Simulation summary

hexagonal Pt3LaCa6 (P6_3mc, No. 186), (10-12) surface
functional: DFT (r2SCAN)
surface energy: 0.71 J/m2

rhombohedral Sc3B4O (R-3m, No. 166), spin-orbit: if heavy
functional: DFT (r2SCAN)
resistivity at 300 K of a square wire 8 nm wide in r2SCAN, with any correction for spin-orbit coupling: 35.1 μΩ cm

BiCuSe2 (Pnma), temperature: 600, bands: hse06, carriers: electrons, doping: 19
functional: phonons at Γ and the response to a field (r2SCAN+rVV10)
static permittivity, as AMSET was given it: 29.3
polar phonon's effective energy: 15 meV

orthorhombic WAuCuTe4 (Ama2, No. 40)
functional: DFT (r2SCAN)
formation energy: -0.06 eV/atom

tetragonal Al2VNb (P4/mmm, No. 123)
functional: DFT (r2SCAN)
formation energy: -0.33 eV/atom

orthorhombic HfO2 (Pmn2_1, No. 31)
functional: G0W0 with spin-orbit coupling
theoretical band gap: 5.83 eV
measured: HfO2 (phase not stated): band gap 5.5 eV

orthorhombic Dy2SrBa2Ag2O5Se2 (Cmc2_1, No. 36), temperature: 300
functional: Boltzmann equation in PET-OMat, on a structure that the potential relaxed and DFT didn't
mean width of the phonons, as a share of their frequency, at 300 K by the Boltzmann equation in a learned potential: 12.20 %

YScTe3Se (P-1), temperature: 600, bands: hse06, carriers: electrons, doping: 19
functional: derived from AMSET without the carriers' screening of phonons (r2SCAN's bands fitted to HSE06's, with spin-orbit coupling), and from the phonons' Boltzmann equation (r2SCAN)
peak figure of merit with electrons at 600 K for the lattice scaled from 300 K: 1.64